Simulation summary

ordered Hf₀.₂₅Ti₀.₇₅In (space group Pmma)
functional: DFT-r2SCAN
zz component of the Hf electric-field-gradient tensor in its principal axis system: 11.4 ×10²¹ V/m²
Hf quadrupolar asymmetry parameter η_Q: 0.27
abs(C_Q) for Hf: 933 MHz
highest zero-field quadrupole resonance frequency of the Hf nuclei: 198 MHz

Cd2IBr3 (space group C2/m)
functional: r²SCAN+rVV10
zz component of the I electric-field-gradient tensor in its principal axis system: 4.02 ×10²¹ V/m²
I quadrupolar asymmetry parameter η_Q: 0.52
abs(C_Q) for I: 66.8 MHz
highest zero-field quadrupole resonance frequency of the I nuclei: 19.1 MHz

K2PbBr6 (space group P21/c)
functional: r²SCAN+rVV10
zz component of the K electric-field-gradient tensor in its principal axis system: -0.44 ×10²¹ V/m²
K quadrupolar asymmetry parameter η_Q: 0.97
abs(C_Q) for K: 0.649 MHz
highest zero-field quadrupole resonance frequency of the K nuclei: 0.372 MHz
zz component of the Pb electric-field-gradient tensor in its principal axis system: -2.72 ×10²¹ V/m²
Pb quadrupolar asymmetry parameter η_Q: 0.45

Ir₂Zr₂Mg (space group P4/mbm)
functional: DFT-r2SCAN
zz component of the Mg electric-field-gradient tensor in its principal axis system: 2.60 ×10²¹ V/m²
Mg quadrupolar asymmetry parameter η_Q: 0.00
abs(C_Q) for Mg: 12.5 MHz
highest zero-field quadrupole resonance frequency of the Mg nuclei: 3.75 MHz
zz component of the Zr electric-field-gradient tensor in its principal axis system: 7.22 ×10²¹ V/m²
Zr quadrupolar asymmetry parameter η_Q: 0.51

RuFe₄Mo (space group F-43m)
functional: DFT-r2SCAN
zz component of the Mo electric-field-gradient tensor in its principal axis system: 0.00 ×10²¹ V/m²
zz component of the Fe electric-field-gradient tensor in its principal axis system: -4.68 ×10²¹ V/m²
Fe quadrupolar asymmetry parameter η_Q: 0.00
zz component of the Ru electric-field-gradient tensor in its principal axis system: 0.00 ×10²¹ V/m²

KCuGa2Cl8 (space group P-3)
functional: r²SCAN+rVV10
zz component of the K electric-field-gradient tensor in its principal axis system: -0.042 ×10²¹ V/m²
K quadrupolar asymmetry parameter η_Q: 0.00
abs(C_Q) for K: 0.061 MHz
highest zero-field quadrupole resonance frequency of the K nuclei: 0.031 MHz
zz component of the Cu electric-field-gradient tensor in its principal axis system: -0.66 ×10²¹ V/m²
Cu quadrupolar asymmetry parameter η_Q: 0.00

Al₅Sc (space group Cmmm)
functional: DFT-r2SCAN
zz component of the Sc electric-field-gradient tensor in its principal axis system: 0.06 ×10²¹ V/m²
Sc quadrupolar asymmetry parameter η_Q: 0.76
abs(C_Q) for Sc: 0.333 MHz
highest zero-field quadrupole resonance frequency of the Sc nuclei: 0.067 MHz

CuPS₃ (space group R-3)
functional: r²SCAN+rVV10
zz component of the S electric-field-gradient tensor in its principal axis system: 15.9 ×10²¹ V/m²
S quadrupolar asymmetry parameter η_Q: 0.08
abs(C_Q) for S: 26.7 MHz
highest zero-field quadrupole resonance frequency of the S nuclei: 13.4 MHz

TaNa₂RbO₄ (space group I-42m)
functional: DFT-r2SCAN
zz component of the O electric-field-gradient tensor in its principal axis system: -0.61 ×10²¹ V/m²
O quadrupolar asymmetry parameter η_Q: 0.18
abs(C_Q) for O: 0.379 MHz
highest zero-field quadrupole resonance frequency of the O nuclei: 0.113 MHz

VCdTlBr₆ (space group C2)
functional: r²SCAN+U+rVV10
zz component of the Tl electric-field-gradient tensor in its principal axis system: -2.99 ×10²¹ V/m²
Tl quadrupolar asymmetry parameter η_Q: 0.43
zz component of the Cd electric-field-gradient tensor in its principal axis system: 1.56 ×10²¹ V/m²
Cd quadrupolar asymmetry parameter η_Q: 0.69
zz component of the V electric-field-gradient tensor in its principal axis system: 6.31 ×10²¹ V/m²
V quadrupolar asymmetry parameter η_Q: 0.88

GaTlOS (space group Pca2₁)
functional: r²SCAN+rVV10
zz component of the O electric-field-gradient tensor in its principal axis system: -9.72 ×10²¹ V/m²
O quadrupolar asymmetry parameter η_Q: 0.13
abs(C_Q) for O: 6.02 MHz
highest zero-field quadrupole resonance frequency of the O nuclei: 1.80 MHz
zz component of the S electric-field-gradient tensor in its principal axis system: 9.67 ×10²¹ V/m²
S quadrupolar asymmetry parameter η_Q: 0.22

BaVO(H2PO4)(PO4)·H2O (space group P21/c)
functional: r²SCAN+U
zz component of the Ba electric-field-gradient tensor in its principal axis system: -7.77 ×10²¹ V/m²
Ba quadrupolar asymmetry parameter η_Q: 0.78
abs(C_Q) for Ba: 44.3 MHz
highest zero-field quadrupole resonance frequency of the Ba nuclei: 24.3 MHz
zz component of the V electric-field-gradient tensor in its principal axis system: 4.35 ×10²¹ V/m²
V quadrupolar asymmetry parameter η_Q: 0.16

RhNi₈Co₄ (space group C2/m)
functional: DFT-r2SCAN
zz component of the Rh electric-field-gradient tensor in its principal axis system: -1.50 ×10²¹ V/m²
Rh quadrupolar asymmetry parameter η_Q: 0.44

PdRh₃Sr₂Sb₄ (space group P-4m2)
functional: DFT-r2SCAN
zz component of the Sr electric-field-gradient tensor in its principal axis system: 0.85 ×10²¹ V/m²
Sr quadrupolar asymmetry parameter η_Q: 0.86
abs(C_Q) for Sr: 6.24 MHz
highest zero-field quadrupole resonance frequency of the Sr nuclei: 0.974 MHz
zz component of the Pd electric-field-gradient tensor in its principal axis system: 3.45 ×10²¹ V/m²
Pd quadrupolar asymmetry parameter η_Q: 0.00

Zn₂NaRb₂F₇ (space group I4/mmm)
functional: DFT-r2SCAN
zz component of the Rb electric-field-gradient tensor in its principal axis system: -0.025 ×10²¹ V/m²
Rb quadrupolar asymmetry parameter η_Q: 0.00
abs(C_Q) for Rb: 0.082 MHz
highest zero-field quadrupole resonance frequency of the Rb nuclei: 0.041 MHz
zz component of the Na electric-field-gradient tensor in its principal axis system: 0.068 ×10²¹ V/m²
Na quadrupolar asymmetry parameter η_Q: 0.00

Cr₅CsS₈ (space group C2/m)
functional: DFT-r2SCAN
zz component of the Cs electric-field-gradient tensor in its principal axis system: 9.33 ×10²¹ V/m²
Cs quadrupolar asymmetry parameter η_Q: 0.59
abs(C_Q) for Cs: 0.774 MHz
highest zero-field quadrupole resonance frequency of the Cs nuclei: 0.160 MHz

InCdBr₃ (space group Pnma)
functional: r²SCAN+rVV10
zz component of the Cd electric-field-gradient tensor in its principal axis system: 2.22 ×10²¹ V/m²
Cd quadrupolar asymmetry parameter η_Q: 0.83
zz component of the In electric-field-gradient tensor in its principal axis system: -1.95 ×10²¹ V/m²
In quadrupolar asymmetry parameter η_Q: 0.42
abs(C_Q) for In: 36.4 MHz
highest zero-field quadrupole resonance frequency of the In nuclei: 5.97 MHz

NiFe₃Zr₂ (space group P6₃/mmc)
functional: DFT-r2SCAN
zz component of the Zr electric-field-gradient tensor in its principal axis system: -0.79 ×10²¹ V/m²
Zr quadrupolar asymmetry parameter η_Q: 0.00
abs(C_Q) for Zr: 3.36 MHz
highest zero-field quadrupole resonance frequency of the Zr nuclei: 1.01 MHz
zz component of the Fe electric-field-gradient tensor in its principal axis system: -3.38 ×10²¹ V/m²
Fe quadrupolar asymmetry parameter η_Q: 0.39

Cd2Ge3O8 (space group C2/m)
functional: DFT-r2SCAN
zz component of the Cd electric-field-gradient tensor in its principal axis system: -6.01 ×10²¹ V/m²
Cd quadrupolar asymmetry parameter η_Q: 0.32

AlAg₂CaF₈ (space group P2/m)
functional: DFT-r2SCAN
zz component of the Ag electric-field-gradient tensor in its principal axis system: -11.0 ×10²¹ V/m²
Ag quadrupolar asymmetry parameter η_Q: 0.18
zz component of the Ca electric-field-gradient tensor in its principal axis system: 5.04 ×10²¹ V/m²
Ca quadrupolar asymmetry parameter η_Q: 0.02
abs(C_Q) for Ca: 4.97 MHz
highest zero-field quadrupole resonance frequency of the Ca nuclei: 1.07 MHz

RbY(SO4)2 (space group P2/c)
functional: DFT-r2SCAN
zz component of the Rb electric-field-gradient tensor in its principal axis system: 2.84 ×10²¹ V/m²
Rb quadrupolar asymmetry parameter η_Q: 0.75
abs(C_Q) for Rb: 9.17 MHz
highest zero-field quadrupole resonance frequency of the Rb nuclei: 5.00 MHz
zz component of the Y electric-field-gradient tensor in its principal axis system: -3.14 ×10²¹ V/m²
Y quadrupolar asymmetry parameter η_Q: 0.87

Fe₆La₂SrSi₆ (space group I4/mmm)
functional: DFT-r2SCAN
zz component of the Sr electric-field-gradient tensor in its principal axis system: -4.09 ×10²¹ V/m²
Sr quadrupolar asymmetry parameter η_Q: 0.13
abs(C_Q) for Sr: 30.2 MHz
highest zero-field quadrupole resonance frequency of the Sr nuclei: 5.03 MHz
zz component of the La electric-field-gradient tensor in its principal axis system: -6.82 ×10²¹ V/m²
La quadrupolar asymmetry parameter η_Q: 0.03

Ga₂In₂Ag (space group Ibam)
functional: DFT-r2SCAN
zz component of the Ag electric-field-gradient tensor in its principal axis system: 2.69 ×10²¹ V/m²
Ag quadrupolar asymmetry parameter η_Q: 0.22
zz component of the In electric-field-gradient tensor in its principal axis system: -3.83 ×10²¹ V/m²
In quadrupolar asymmetry parameter η_Q: 0.63
abs(C_Q) for In: 71.5 MHz
highest zero-field quadrupole resonance frequency of the In nuclei: 11.5 MHz

In₂Ba₂O₅ (space group Ima2)
functional: DFT-r2SCAN
zz component of the Ba electric-field-gradient tensor in its principal axis system: 6.37 ×10²¹ V/m²
Ba quadrupolar asymmetry parameter η_Q: 0.45
abs(C_Q) for Ba: 36.4 MHz
highest zero-field quadrupole resonance frequency of the Ba nuclei: 18.8 MHz